Computed values

r2SCAN on r2SCAN+rVV10 geometries predicts that a surface N atom (bonded to 2 Si, and to Si of the adsorbate; 0.2 Å below the adsorbate-free surface's top heavy atom) beside intact adsorbed SiH2(NEt2)2 on clean β-Si$_3$N$_4$(0001) surface (coverage 0.67 × 10¹⁴ cm⁻²) (remark: the surface is metastable, as it has a lower form; partly dissociated, with a bond stretched by over 18%; at best metastable, as a reacted form is lower) has an initial-state Bader charge of N (no core hole) of -2.30 e and a Q$_{Bader}$ of N (final state, incl. core-hole charge) of -1.72 e.